First-principles data

With DFT-PBEsol, we obtain for IrHgSe4 (space group P2/m) a mean distance from the Se site to its 3 nearest neighbours of 2.544 Å. Calculations on Cd2MgSSe2 (space group P-3m1) with DFT-PBEsol yield an extinction coefficient at 193 nm of 1.948.